Sn_5 cluster on bare TaN(100) with a distorted cubic structure of the substrate, lowest form found, unreacted with the surface by r2SCAN+rVV10 (remark: this method missed its lab check; the slab's magnetism may be an artefact; a soft, vacancy-free slab, unlike the real crystal) -> binding energy per atom against isolated adatoms (positive if bound) 0.02 eV, energy to detach one atom as an isolated adatom 0.36 eV, binding energy per atom against free atoms (positive if bound) 3.57 eV, energy to split into adsorbed clusters of 3 and 2 atoms 0.41 eV
single Ir adatom at an W-substituted A-type step of Ir(111), with every second edge atom replaced by W by transition-state theory on r2SCAN+rVV10 (remark: this method missed its lab check on barriers; the added element's arrangement is assumed) -> rate per path of hopping on the terrace (25 °C) 5500 s⁻¹, rate per path of hopping on the terrace (100 °C) 300000 s⁻¹, rate per path of hopping on the terrace (250 °C) 2.9e+07 s⁻¹, rate per path of hopping on the terrace (400 °C) 3.7e+08 s⁻¹
cubic SrTiO<sub>3</sub> (Pm-3m, #221), cubic perovskite structure, in shear on (110) along [001], other stresses relaxed by DFT-PBEsol (remark: in r2SCAN the structure is unstable, or nearly so, even before it's strained) -> true shear stress (at 1.4% shear strain) 1.60 GPa, true shear stress (at 3.5% shear strain) 4.00 GPa, true shear stress (at 7% shear strain) 8.01 GPa, true shear stress (at 10.5% shear strain) 12.0 GPa, true shear stress (at 14% shear strain) 16.0 GPa, true shear stress (at 17.5% shear strain) 19.9 GPa
the gas-phase dissociative electron attachment e⁻ + SeHF → SeH + F⁻ by ωB97M-V//ωB97X-D3(BJ) (remark: not checked against measurements) -> thermochemical threshold energy at 0 K -0.07 eV
Al2O3 on Al0.25Ga0.75N(0001), Al atom (bonded to 3 N at 1.88 to 1.91 Å; 1.9 Å from the defect's centre; 6.0 Å into the Al0.25Ga0.75N from the interface at the Ga face (0001) of Al0.25Ga0.75N) at an N vacancy (charge 0; spin moment 1 μB; 6.1 Å into the Al0.25Ga0.75N from the interface at the N face (000-1) of Al0.25Ga0.75N) in a stack by PBEsol ΔSCF on HSE06 geometries (remark: atoms' shifts narrowly missed their lab check; one small model of the interface; the glass has partly ordered; includes a move of the unpaired electrons, which photoemission may not show; the frozen core made Al's shifts 12% off in test molecules) -> final-state (screening) part of the Al 2p shift (relative to the same atom without the defect) -0.52 eV
Si(111), with one H on each top Si atom, etch step (*Si)SiH2Cl → *SiH + SiHCl(g) (SiHCl leaving), 1.15 nm² cell by rev-vdW-DF2//r2SCAN+rVV10 (remark: r2SCAN+rVV10 missed its lab check on barriers; the products lie above the transition state; the saddle covers only part of the step) -> activation barrier 1.67 eV, overall barrier (largest rise from any state to a later one, desorption included) 2.26 eV
wurtzite Al<sub>0.67</sub>Sc<sub>0.33</sub>N doped with Hf (6.25% of cation sites), charge-compensated by cation vacancies (2.08% of cation sites), stress-free, one quasi-random Al28Sc16Hf3N48 cell by DFT (LDA) (remark: the same calculation in r2SCAN+rVV10 missed its lab check) -> electromechanical coupling kt² 30.5 %
amorphous HfO<sub>2</sub> film surface with an areal OH density of 6.7/nm², reaction O-[C3H9Si]* + MoO2Cl2 → O-MoOCl2(O[C3H9Si])* at a full inhibitor layer of (dimethylamino)trimethylsilane (bound by SiMe3(NMe2) + H* → SiC3H9* + C2H7N; 2.5 per nm²), less one molecule per cell,, 1.19 nm² cell by rev-vdW-DF2//r2SCAN+rVV10 (remark: not checked against measurements; one patch of a glass that a learned potential made) -> transition-state energy (relative to the separated reactants) 0.73 eV, activation barrier (from the adsorbed state) 1.95 eV, reaction energy (from the separated reactants to the adsorbed products) -1.22 eV
the gas-phase abstraction Ir(EtCp)(cod) + CH3 → Ir(cyclo[CH2CH2CHCHCH2CHCHCH])(EtCp) + CH4, cod: 1,5-cyclooctadiene by PBE0-D3(BJ)//ωB97X-D3(BJ) (remark: the same calculation in ωB97M-V missed its lab check on activation energies) -> activation enthalpy at 298 K (from separated reactants, doublet path) 19.2 kJ/mol
gas-phase reaction RhCp(CO)2 → Rh(CO)2 + Cp by a collision-limit estimate on r2SCAN-D4//PBE0-D3(BJ) (remark: not checked against measurements) -> log10 of an upper bound on the high-pressure rate constant in s⁻¹ (200 °C) -19.7, log10 of an upper bound on the high-pressure rate constant in s⁻¹ (300 °C) -12.7, log10 of an upper bound on the high-pressure rate constant in s⁻¹ (400 °C) -7.8
bare Cu(111), C atom (bonded to 2 N, and to Cu of the surface) of intact adsorbed 1,3-dimethylimidazol-2-ylidene, coverage 1.14 per nm² by r2SCAN+rVV10 -> bond length C-N 1.37 Å, bond length C-Cu (to the surface) 1.98 Å, height above the adsorbate-free surface's top heavy atom 2.3 Å
corundum (Al<sub>2</sub>O<sub>3</sub>), nearest-neighbor H<sub>i</sub>–H<sub>i</sub> pair, charge -1, spin 1/2, about C1 symmetry, nucleus: O with 4 Al at 1.86 to 1.95 Å and 1 H at 2.03 Å, 2.03 Å from the atom with the most spin by DFT-HSE06 (remark: this charge is never the stable one) -> isotropic ¹⁷O hyperfine coupling a -39.1 MHz, axial ¹⁷O hyperfine coupling b (A∥ = a + 2b) -9.32 MHz, quadrupole coupling eQVzz/h of ¹⁷O 2.18 MHz, field-gradient asymmetry η 0.59, net spin on the atom (in its Voronoi cell) 0.051 electrons, net s spin on the atom (in its PAW sphere) 0.005 electrons